DFT results

r2SCAN molecular dynamics predicts that a recoiling Si atom in Si3N4 (β-Si3N4 structure, bonded to 4 N, 182-atom cell at 0 K, kicked about 3° off the line of one of its bonds, away from that neighbour, 68° from pointing at a bonded neighbour, 87° from the c axis, on a line that passes 1.4 Å from the N atom 4.8 Å ahead, one trajectory after a recoil of 39.1 eV) has a number of nitrogen vacancies remaining of 0.00, a number of silicon vacancies remaining of 1, a final count of defect atoms (interstitials + shifted atoms + antisites) of 3, a like-atom replacement count of 0.00 and a final displacement of the primary knock-on atom of 5.8 Å.